DFT results

At the B2GP-PLYP-D3(BJ)//ωB97X-D3(BJ) level, gaseous Si(SiH3)2 (name: bis(silyl)silicon) (remark: not checked against measurements) shows a VEA of 1.72 eV, an EA_adiab of 2.00 eV and a negative-ion vertical detachment energy of 2.18 eV.
At the optB88-vdW//r²SCAN+rVV10 level, the reaction O-H* + HfCl4 → O-HfCl3* + HCl at a full inhibitor layer of butylphosphonic acid (bound by BuPO3H2 + OH* → PC4H10O3* + H2O; 4.5 per nm²), less one molecule per cell, on hydroxylated monoclinic ZrO2(-111), with 4.5 bridging OH per nm² (1.33 nm² cell) (remark: not checked against measurements; other bonds change too; the reference layer relaxed to a lower form) shows a reaction energy from the separated reactants to the adsorbed products of 0.00 eV.
At the rev-vdW-DF2 level, loss of a C atom from CH2C* to the Cu(111) surface, leaving CH2* + C* shows a transition-state C–C bond length for the bond being broken of 2.38 Å, a transition-state imaginary-mode wavenumber with immobile slab atoms, sign dropped of 22 1/cm, a Bader charge on the adsorbate in the transition state (net) of -0.91 e and a ZPE correction to the forward barrier of -0.08 eV.
According to ωB97M-V//ωB97X-D3(BJ), gaseous Zr(NMe2)2(OH)⁺ (cation of: bis(dimethylamido)(hydroxo)zirconium) has a ground-state spin multiplicity (2S + 1) of 1.
According to optB86b-vdW on r²SCAN geometries, a La_{Al} center in tetragonal Ti-Al compound TiAl3 in I4/mmm (lowest-energy inequivalent site) (remark: not checked against measurements) has a dissolution energy of La with elemental bulk La and Al as reference states of 2.20 eV.
At the PBE0-D3(BJ)//ωB97X-D3(BJ) level, the SnF4⁺ + AsH3 + 2e⁻ channel in electron ionization of gas-phase SnF4(AsH3) (remark: not checked against measurements) shows a thermochemical threshold E_th(0 K) of 14.31 eV.
According to r²SCAN+rVV10, a free-standing wurtzite (P6_3mc) AlN(10-10) slab with 6 cation layers (2×1 surface unit cell, area 31 Å², NH3 adsorbed on both sides, 1 on each) (remark: the same calculation in HSE06 missed its lab check; sensitive to the arrangement of H; the k-mesh can miss a band edge) has an ionisation energy from the bulk band edge (mean of both faces) of 4.51 eV.
According to HSE06 on r²SCAN geometries, an O atom (neighbours Ga at 1.82 Å (which has 4 O), Zn at 1.89 Å (4 O), In at 2.04 Å (3 O); 3.11 Å from the defect) at an O vacancy (charge +1; the missing O was bonded to 1 In, 1 Ga and 1 Zn; nearest metals In at 1.9 Å, Zn at 2.0 Å, Ga at 2.6 Å, Ga at 3.7 Å and Ga at 3.9 Å) in a-InGaZnO (In:Ga:Zn = 1:2:1) (remark: a learned potential made the glass; this form is never the stable one in HSE06) has an integrated s spin density within the atom's PAW sphere of 0.005 electrons and a p-projected spin density integrated over the atomic PAW sphere of 0.054 electrons.
At the r2SCAN level, S segregated at the Σ9 (114)[1-10] symmetric tilt grain boundary in fcc Rh (1.23 nm² per solute atom) (remark: this method missed its lab check) shows a minimum segregation energy over all sites, relative to a substitutional site in bulk Rh (negative if bound) of -1.01 eV.
According to r2SCAN, heavily phosphorus-doped 4H-SiC (P6_3mc) with 1.56% silicon-site substitution (7.6×10²⁰ cm⁻³) (dopants: neutral and periodic, site: quasi-cubic, neighbors: 4 C, lattice: undoped r2SCAN, site symmetry: 3m, SOC: off) (remark: not checked against measurements; another form is close in energy, and other methods may prefer it) has a penetration of the Fermi level into the rigid conduction band of the undoped host filled with as many electrons of 0.290 eV and a N(E_F) of the undoped host with rigid bands filled to the same electron concentration of 5.7e+21 per eV per cm³.
According to LAK on r²SCAN geometries, an In atom (bonded to 6 O; 2.31 Å from the defect) at an O vacancy (charge +2; the missing O was bonded to 1 In and 2 Ga; nearest metals Ga at 1.9 Å, Ga at 2.2 Å, In at 2.3 Å, Zn at 2.8 Å and Zn at 2.9 Å) in InGaZnO4 with an amorphous structure (remark: such values missed their lab check, which had only other elements; a learned potential made the glass) has a QCC C_Q for In-115 of -185 MHz.
At the PBEsol on HSE06 geometries level, a V_{Ga}-Ge_{Ga} pair in beta-Ga2O3 in C2/m (charge 0, spin 1, on the Ga site with 4 O at a mean 1.84 Å and the Ga site with 4 O at a mean 1.84 Å, about C2h symmetry, nucleus: Ga with 4 O at 1.83 to 1.86 Å, 4.28 Å from the atom with the most spin, mean of 2 alike) shows a ⁶⁹Ga quadrupole coupling constant of 14.7 MHz and a Voronoi spin population of the atom of 0.000 electrons.
At the HSE06//r²SCAN+rVV10 level, the removal of one surface atom as SiH4(g) on Si(110):H with one H on every top-layer Si atom, plus 4.8 adsorbed H per nm² (surface unit cell of 1.25 nm²) (remark: not checked against measurements; a rebuilt layer, which a real surface needn't reach; an upper bound) shows a lowest-energy removal cost among the sites examined, any ligands taken off the surface of 0.57 eV.
According to optB88-vdW//rev-vdW-DF2, the reaction (CH3)3CNH* → (CH3)3CN* + H* on Si-terminated tetragonal WSi2(112) (remark: the same calculation in rev-vdW-DF2 missed its lab check) has an activation energy from the adsorbed reactant of 1.54 eV.
According to r²SCAN + SOC, Mg2Pb in Pnma (r2SCAN structure, axes b < a < c) has a resistivity–mean free path product for transport along a, constant-λ approximation of 28.5 ×10⁻¹⁶ Ω m², a product of bulk resistivity and electron mean free path for current along b, with constant mean free path of 28.7 ×10⁻¹⁶ Ω m², a ρ₀λ product along c (constant mean free path approximation) of 37.2 ×10⁻¹⁶ Ω m² and a ρ_0λ from the directionally averaged conductivity in the constant-mean-free-path approximation of 31.0 ×10⁻¹⁶ Ω m².
According to TASK on r²SCAN geometries, crystalline germanium (Fd-3m) with 3.4×10²⁰ cm⁻³ of gallium impurities occupying 0.781% of the lattice sites (non-SOC calculation, ordered array of neutral impurities, host at its undoped r2SCAN lattice constants, conduction band edge defined at L) (remark: the same calculation in HSE06 missed its lab check) has an optical band gap widening (undoped host, same hole concentration, jellium background) of 0.454 eV, an optical effective mass m*_opt of the dopant-free host with as many holes and a uniform neutralizing background of 0.249 m₀ and an unscreened ħω_p (undoped host, same hole concentration in jellium) of 1.37 eV.